Simulation summary

Formula & Space group & Case & Functional & Remark & Result \\
\hline
CoSi2 & - & A step (close-packed, with a square microfacet) on the (111) surface, fluorite structure, unreconstructed, terrace ending in a whole Si-Co-Si layer, one layer high, from the vicinal (223) surface with terraces 15.2 Å wide, third lowest-energy edge termination in PBEsol at midway chemical potentials, whose least coordinated atom is Co with 4 neighbours, with 1 fewer Si atom per period than the crystal and its terraces would have, mean over the Co atoms with 7 neighbours within 2.76 Å & GGA-PBEsol & - & outward displacement from the bulk site (normal to the vicinal surface) 0.00 Å; mean change in its bond lengths from the bulk -0.6 %; centre of its occupied d states (relative to the Fermi level) -2.17 eV \\
TiC & Fm-3m & (111) surface, 17.5 Å slab, relaxed in the 1×1 cell, cut between atomic planes 1.25 Å apart, with C outermost on one side and Ti on the other, on the side cut with C outermost, for the Ti atom 0.54 Å below the outermost atom & r²SCAN & r2SCAN probably overstates the clean faces' magnetism & outward displacement from the bulk site -0.09 Å; lateral displacement from the bulk site 0.00 Å; Bader charge 1.67 e; shortest Ti-C distance 1.847 Å; atomic magnetic moment 0.00 μB \\
MoSi2 & - & step along [1-10] on the (110) surface, C11b structure, unreconstructed, one layer high, from the vicinal (2 2 -1) surface with terraces 15.6 Å wide, lowest-energy edge termination in PBEsol at midway chemical potentials, whose least coordinated atom is Si with 5 neighbours, with 1 more Si atom per period than the crystal and its terraces would have, mean over the Mo atoms with 8 neighbours within 3.13 Å & GGA-PBEsol & - & outward displacement from the bulk site (normal to the vicinal surface) -0.10 Å; mean change in its bond lengths from the bulk -1.2 %; centre of its occupied d states (relative to the Fermi level) -2.40 eV \\
Al3Sc & - & open step along [11-2] on the (111) surface, L12 structure, unreconstructed, one layer high, from the vicinal (132) surface with terraces 5.8 Å wide, lowest-energy edge termination in PBEsol at midway chemical potentials, whose least coordinated atom is Sc with 6 neighbours, with 0.33 more Sc atoms per period than the crystal and its terraces would have, mean over the Al atoms with 10 neighbours within 3.46 Å & GGA-PBEsol & - & outward displacement from the bulk site (normal to the vicinal surface) 0.12 Å; mean change in its bond lengths from the bulk 0.3 % \\
TiN & Fm-3m & open step along [11-2] on the N-ended (111) surface, unreconstructed, one layer high, from the vicinal (153) surface with terraces 4.5 Å wide, second lowest-energy edge termination in PBEsol at midway chemical potentials, whose least coordinated atom is N with 2 neighbours, stoichiometric, for the N atom with 3 neighbours within 2.53 Å & GGA-PBEsol & - & outward displacement from the bulk site (normal to the vicinal surface) -0.15 Å; mean change in its bond lengths from the bulk -9.3 % \\
RuAl & Pm-3m & step along [001] on the (110) surface, unreconstructed, one layer high, from the vicinal (320) surface with terraces 10.5 Å wide, lowest-energy edge termination in PBEsol at midway chemical potentials, whose least coordinated atom is Al with 8 neighbours, with 0.5 more Al atoms per period than the crystal and its terraces would have, for the Al atom with 8 neighbours within 3.09 Å & GGA-PBEsol & - & outward displacement from the bulk site (normal to the vicinal surface) -0.13 Å; mean change in its bond lengths from the bulk -2.2 % \\
W & Im-3m & step along [001] on the (110) surface, unreconstructed, one layer high, from the vicinal (210) surface with terraces 6.7 Å wide, for the W atom with 8 neighbours within 3.28 Å & GGA-PBEsol & - & outward displacement from the bulk site (normal to the vicinal surface) -0.20 Å; mean change in its bond lengths from the bulk -3.0 %; centre of its occupied d states (relative to the Fermi level) -2.20 eV \\
NiSi2 & - & B step (close-packed, with a triangular microfacet) on the (111) surface, fluorite structure, unreconstructed, terrace ending in a whole Si-Ni-Si layer, one layer high, from the vicinal (553) surface with terraces 14.3 Å wide, second lowest-energy edge termination in PBEsol at midway chemical potentials, whose least coordinated atom is Ni with 4 neighbours, with 1 fewer Si atom per period than the crystal and its terraces would have, mean over the Ni atoms with 7 neighbours within 2.80 Å & GGA-PBEsol & - & outward displacement from the bulk site (normal to the vicinal surface) -0.01 Å; mean change in its bond lengths from the bulk -0.6 %; centre of its occupied d states (relative to the Fermi level) -3.26 eV \\
Rh & Fm-3m & kink in the A step (close-packed, with a square microfacet) on the (111) surface, unreconstructed, from the vicinal (9 7 13) surface with kinks 6.7 Å apart and terraces 8.9 Å wide, for the Rh atom with 8 neighbours within 3.20 Å & GGA-PBEsol & - & outward displacement from the bulk site (normal to the vicinal surface) -0.10 Å; mean change in its bond lengths from the bulk -1.3 %; centre of its occupied d states (relative to the Fermi level) -2.48 eV \\
NiSi(001) surface & Pnma & MnP-type structure, axes b < a < c, 16.7 Å slab, relaxed in the 1×1 cell, cut between atomic planes 0.93 Å apart, with Si outermost on both sides, for the outermost Si atom & r²SCAN & - & outward displacement from the bulk site -0.19 Å; lateral displacement from the bulk site 0.05 Å; Bader charge 0.49 e; shortest Si-Ni distance 2.241 Å \\
Ir(311) surface & Fm-3m & 16.2 Å slab, relaxed in the 1×1 cell, cut between atomic planes 1.16 Å apart, for the Ir atom 0.90 Å below the outermost atom & r²SCAN & - & outward displacement from the bulk site 0.07 Å; lateral displacement from the bulk site 0.02 Å; Bader charge 0.00 e; shortest Ir-Ir distance 2.594 Å \\
NaCl(110) surface & Fm-3m & 15.8 Å slab, relaxed in the 1×1 cell, cut between atomic planes 1.98 Å apart, with Na and Cl outermost on both sides, for the Cl atom 1.99 Å below the outermost atom & r²SCAN & - & outward displacement from the bulk site -0.02 Å; lateral displacement from the bulk site 0.00 Å; Bader charge -0.88 e; shortest Cl-Na distance 2.69 Å \\
Al & Fm-3m & open step along [11-2] on the (111) surface, unreconstructed, one layer high, from the vicinal (243) surface with terraces 8.5 Å wide, for the Al atom with 11 neighbours within 3.41 Å & GGA-PBEsol & - & outward displacement from the bulk site (normal to the vicinal surface) 0.05 Å; mean change in its bond lengths from the bulk 0.2 % \\
Ru & P6_3/mmc & close-packed steps (A and B in turn) on the (0001) surface, unreconstructed, one layer high, from the vicinal (01-16) surface with terraces 7.0 Å wide, mean of two alternating steps, mean over the Ru atoms with 7 neighbours within 3.15 Å & GGA-PBEsol & - & outward displacement from the bulk site (normal to the vicinal surface) -0.14 Å; mean change in its bond lengths from the bulk -2.5 %; centre of its occupied d states (relative to the Fermi level) -2.55 eV \\
Mo & Im-3m & step along [001] on the (110) surface, unreconstructed, one layer high, from the vicinal (320) surface with terraces 11.1 Å wide, mean over the Mo atoms with 10 neighbours within 3.25 Å & GGA-PBEsol & - & outward displacement from the bulk site (normal to the vicinal surface) -0.09 Å; mean change in its bond lengths from the bulk -1.3 %; centre of its occupied d states (relative to the Fermi level) -2.36 eV \\
Al2O3 & R-3c & (01-12) surface, corundum-type structure, 17.4 Å slab, relaxed in the 1×1 cell, cut between atomic planes 1.35 Å apart, with O outermost on both sides, for the O atom 0.91 Å below the outermost atom & r²SCAN & - & outward displacement from the bulk site 0.11 Å; lateral displacement from the bulk site 0.01 Å; Bader charge -1.68 e; shortest O-Al distance 1.874 Å \\
C(100) surface & Fd-3m & 19.6 Å slab, relaxed in the 1×1 cell, cut between atomic planes 0.89 Å apart, for the C atom 0.77 Å below the outermost atom & r²SCAN & - & outward displacement from the bulk site 0.04 Å; lateral displacement from the bulk site 0.00 Å; Bader charge 0.03 e; shortest C-C distance 1.474 Å; atomic magnetic moment 0.03 μB \\
WSi2 & - & step along [1-10] on the (110) surface, C11b structure, unreconstructed, one layer high, from the vicinal (1 1 -1) surface with terraces 7.8 Å wide, third lowest-energy edge termination in PBEsol at midway chemical potentials, whose least coordinated atom is W with 5 neighbours, with 1 fewer Si atom per period than the crystal and its terraces would have, mean over the Si atoms with 8 neighbours within 3.13 Å & GGA-PBEsol & - & outward displacement from the bulk site (normal to the vicinal surface) 0.01 Å; mean change in its bond lengths from the bulk 0.0 % \\
NiAl & Pm-3m & step along [001] on the (110) surface, unreconstructed, one layer high, from the vicinal (430) surface with terraces 14.2 Å wide, lowest-energy edge termination in PBEsol at midway chemical potentials, whose least coordinated atom is Al with 8 neighbours, with 0.5 more Al atoms per period than the crystal and its terraces would have, for the Al atom with 11 neighbours within 2.98 Å & GGA-PBEsol & - & outward displacement from the bulk site (normal to the vicinal surface) 0.14 Å; mean change in its bond lengths from the bulk 1.3 % \\
Cu & Fm-3m & kink in the B step (close-packed, with a triangular microfacet) on the (111) surface, unreconstructed, from the vicinal (13 15 7) surface with kinks 8.8 Å apart and terraces 7.3 Å wide, mean over the Cu atoms with 9 neighbours within 3.03 Å & GGA-PBEsol & - & outward displacement from the bulk site (normal to the vicinal surface) -0.02 Å; mean change in its bond lengths from the bulk -0.7 %; centre of its occupied d states (relative to the Fermi level) -2.58 eV \\
Ni & Fm-3m & kink in the step along [011] on the (100) surface, unreconstructed, from the vicinal (11 -2 1) surface with kinks 7.3 Å apart and terraces 9.0 Å wide, mean over the Ni atoms with 8 neighbours within 2.94 Å & GGA-PBEsol & - & outward displacement from the bulk site (normal to the vicinal surface) -0.06 Å; mean change in its bond lengths from the bulk -1.1 %; centre of its occupied d states (relative to the Fermi level) -1.72 eV; atomic magnetic moment 0.73 μB \\
SiC & P63mc & (10-11) surface, 4H polytype, 15.5 Å slab, relaxed in the 1×1 cell, cut between atomic planes 0.48 Å apart, with Si outermost on one side and C on the other, on the side cut with Si outermost, for the C atom 0.93 Å below the outermost atom & r²SCAN & may depend on the slab's thickness & outward displacement from the bulk site 0.02 Å; lateral displacement from the bulk site 0.14 Å; Bader charge -2.74 e; shortest C-Si distance 1.88 Å; atomic magnetic moment 0.10 μB \\
GaP & F-43m & (110) surface, 19.3 Å slab, relaxed in the 1×1 cell, cut between atomic planes 1.93 Å apart, with Ga and P outermost on both sides, for the P atom 2.14 Å below the outermost atom & r²SCAN & - & outward displacement from the bulk site -0.01 Å; lateral displacement from the bulk site 0.03 Å; Bader charge -0.90 e; shortest P-Ga distance 2.322 Å \\
Ga2O3(001) surface & C2/m & β-gallia-type structure, axes b < c < a, β = 104°, 17.0 Å slab, relaxed in the 1×1 cell, cut between atomic planes 0.71 Å apart, with O outermost on both sides, for the outermost O atom & r²SCAN & may depend on the slab's thickness & outward displacement from the bulk site -0.11 Å; lateral displacement from the bulk site 0.19 Å; Bader charge -1.20 e; shortest O-Ga distance 1.789 Å \\
ZnSe(110) surface & F-43m & 18.0 Å slab, relaxed in the 1×1 cell, cut between atomic planes 2.00 Å apart, with Zn and Se outermost on both sides, for the Zn atom 0.64 Å below the outermost atom & r²SCAN & - & outward displacement from the bulk site -0.48 Å; lateral displacement from the bulk site 0.40 Å; Bader charge 0.77 e; shortest Zn-Se distance 2.383 Å \\
Ag(100) surface & Fm-3m & 16.4 Å slab, relaxed in the 1×1 cell, cut between atomic planes 2.05 Å apart, for the outermost Ag atom & r²SCAN & - & outward displacement from the bulk site -0.06 Å; lateral displacement from the bulk site 0.00 Å; Bader charge -0.02 e; shortest Ag-Ag distance 2.868 Å \\
Ta & Im-3m & step along [1-10] on the (110) surface, unreconstructed, one layer high, from the vicinal (7 7 -2) surface with terraces 11.5 Å wide, for the Ta atom with 7 neighbours within 3.41 Å & GGA-PBEsol & - & outward displacement from the bulk site (normal to the vicinal surface) -0.28 Å; mean change in its bond lengths from the bulk -4.6 %; centre of its occupied d states (relative to the Fermi level) -1.43 eV \\
In(001) surface & I4/mmm & body-centred tetragonal structure, 17.7 Å slab, relaxed in the 1×1 cell, cut between atomic planes 2.52 Å apart, for the outermost In atom & r²SCAN & in r2SCAN the structure is unstable, or nearly so, even before it's strained & outward displacement from the bulk site -0.09 Å; lateral displacement from the bulk site 0.00 Å; Bader charge 0.05 e; shortest In-In distance 3.227 Å \\
BaF2(211) surface & Fm-3m & fluorite-type structure, 16.4 Å slab, relaxed in the 1×1 cell, cut between atomic planes 1.26 Å apart, with Ba and F outermost on both sides, for the outermost F atom & r²SCAN & - & outward displacement from the bulk site 1.02 Å; lateral displacement from the bulk site 3.04 Å; Bader charge -0.86 e; shortest F-Ba distance 2.509 Å \\
GaN & P63mc & (11-20) surface, wurtzite structure, 19.1 Å slab, relaxed in the 1×1 cell, cut between atomic planes 1.59 Å apart, with Ga and N outermost on both sides, for the Ga atom 0.21 Å below the outermost atom & r²SCAN & - & outward displacement from the bulk site -0.21 Å; lateral displacement from the bulk site 0.23 Å; Bader charge 1.52 e; shortest Ga-N distance 1.835 Å \\